Simulation summary

NH2/NH-terminated amorphous Si3N4 (4.3 NH2/nm², 4.3 NH/nm²), reaction [C2H3O2]* + WCl5 → Cl* + [C2H3O2]WCl4 at a full inhibitor layer of acetic acid (bound by AcOH + NH2* → C2H3O2* + NH3; 4.3 per nm²), less one molecule per cell,, 1.16 nm² supercell, gas pressure 10 Pa by transition-state theory on HSE06-D3(BJ)//r2SCAN+rVV10 (remark: not checked against measurements; its edge-sharing tetrahedra may be unusually reactive; one patch of a glass that a learned potential made; the slab has a lower form; with estimated vibrations) -> common logarithm of the forward reaction rate coefficient (per second, from the adsorbed state) at 400 °C -2.7
bare W(110) slab, reaction Hf(NEtMe)4 → Hf(NEtMe)3* + NEtMe* (Hf(NEtMe)4 = tetrakis(ethylmethylamido)hafnium), 1.13 nm² supercell, gas pressure 10 Pa by transition-state theory on optB88-vdW//r2SCAN+rVV10 (remark: r2SCAN+rVV10 missed its lab check on sticking probabilities; crowded by its periodic images; with estimated vibrations) -> common logarithm of the forward reaction rate coefficient (per second, from the adsorbed state) at 250 °C 8.0
a-SiO2 with an OH site density of 4.1 sites/nm², reaction O-[C3H9Si]* + ZnEt2 → O-ZnEt* + [C3H9Si]Et (ZnEt2 = diethylzinc) at a full inhibitor layer of (dimethylamino)trimethylsilane (bound by SiMe3(NMe2) + H* → SiC3H9* + C2H7N; 2.8 per nm²), less one molecule per cell,, 1.45 nm² supercell, gas pressure 10 Pa by transition-state theory on HSE06-D3(BJ)//r2SCAN+rVV10 (remark: not checked against measurements; one patch of a glass that a learned potential made; the slab has a lower form; with estimated vibrations) -> common logarithm of the forward reaction rate coefficient (per second, from the adsorbed state) at 250 °C -10.0
O-bound (ethylcyclopentadienyl)ruthenium fragment from the reaction of (EtCp)2Ru with surface O-H (byproduct EtCpH) on amorphous HfO2 having 6.7 OH per nm², reaction Ru(EtCp)* + H2 → RuH(EtCp)* + H* (with that H on an atom that held the fragment), 1.19 nm² supercell, gas pressure 10 Pa by transition-state theory on optB88-vdW//r2SCAN+rVV10 (remark: not checked against measurements; one patch of a glass that a learned potential made; the adsorbed molecule has a nearly broken bond; the reference surface relaxed to a lower form; with estimated vibrations) -> common logarithm of the forward reaction rate coefficient (per second, from the adsorbed state) at 250 °C 6.0